Computed values

## amorphous SiO2 with 2.1 OSiMe3 and 2.1 OH per nm², O atom (in O4Ru; bonded to Ru, and to C of the surface) of reacted RuO4 (turned into CH3O4Ru (with CH3 from the slab, on Si)), areal coverage of 0.69 per square nanometer
HSE06 ΔSCF on r²SCAN+rVV10 geometries results
remark: not checked against measurements; one small patch, and a learned potential made the glass; the surface is metastable, as it has a lower form; other products may be lower
O 1s CLS vs. Ru-bonded O in gas-phase RuO4: -2.40 eV